Simulation summary

Calculations on CrMoSiO6 (space group No. 102) with r²SCAN+U shifted to the HSE06 gap yield a calculated absorption onset relative to the band gap of 0.25 eV, a photon energy at which the direct absorption coefficient reaches 10 μm⁻¹ of 3.09 eV, an optical absorption coefficient for vertical transitions at a wavelength of 589 nm of 0.00 per μm and a photovoltaic efficiency limit of a 0.5 μm film from direct optical transitions of 12.1 %.
With r2SCAN meta-GGA, we obtain for NaCuSnS3 (space group P21/m) a VBM-referenced center of mass of the occupied S 3p partial DOS of -3.57 eV.
With r2SCAN meta-GGA, we obtain for Pt8In2Sb (space group P4/mmm) a B0 of 203 GPa.
With r²SCAN+U, we obtain for Sr16V12O39 (space group No. 1) a V–O nearest-neighbor distance of 1.78 Å and a Sr–O nearest-neighbor distance of 2.44 Å.
Calculations on Ca2LaMg5 (space group No. 139) with r2SCAN meta-GGA yield a formation energy from the elements of -0.08 eV atom⁻¹.
Calculations on Nb2AuSn (space group P4/mmm) with r2SCAN meta-GGA (remark: metallic, and in good metals electrons carry most of the heat) yield a Pugh ratio (K/G) of 3.51, a P-wave velocity VP of 4.55 km/s, a transverse acoustic velocity of 2.07 km/s, a vm of 2.33 km/s, a ΘD of 263 K and a minimum phonon thermal conductivity of 0.69 W/(m·K).
Calculations on Ba3Pd4Sn2 (space group No. 12) with r2SCAN meta-GGA yield an unscreened intraband plasma energy of 3.33 eV, a smallest eigenvalue of the unscreened plasma frequency tensor of 1.22 eV, a lowest plasmon energy ħω_pl of 9.50 eV, a solar energy absorption of an opaque layer of 46 %, a daylight transmittance of a 10 nm film of 37 % and a hyperbolic window width of 0.45 eV.
Calculations on D022-ScAl3 with r2SCAN meta-GGA yield a 3d-projected electron count per Sc site in the occupied bands of 2.1, a Sc 3d-band center vs. EF (occupied states) of -1.65 eV, a 3p-projected electron count per Al site in the occupied bands of 2.2 and an Al 3p-band center vs. EF (occupied states) of -3.18 eV.
With r²SCAN+rVV10, we obtain for Tl3Y2CrSe6 (space group No. 12) an electric field gradient (EFG) Vzz at yttrium nuclei of 2.04 ×10²¹ V/m², an yttrium electric field gradient (EFG) asymmetry parameter of 0.48, an electric field gradient (EFG) Vzz at chromium nuclei of 1.39 ×10²¹ V/m², a chromium electric field gradient (EFG) asymmetry parameter of 0.67, a magnitude of the Cr quadrupole coupling constant of 5.05 MHz and a frequency of the uppermost Cr NQR line of 2.71 MHz.
Calculations on MgHf2In5 (space group No. 55) with r2SCAN meta-GGA yield a g(EF) of 0.37 per eV per atom.
Calculations on Ba2GaSnP (space group P21/m) with r²SCAN+rVV10 yield a C44 of 25.0 GPa, a C55 of 15.1 GPa, a C66 of 15.6 GPa, a C15 of 3.0 GPa, a C25 of -1.7 GPa and a C35 of 4.5 GPa.
With r2SCAN meta-GGA, we obtain for Ba2AgAu6Ga (space group R-3m) a reflectivity at 450 nm of 52 %, a reflectivity at 550 nm of 59 %, a reflectivity at 633 nm of 53 % and a reflectivity at 650 nm of 53 %.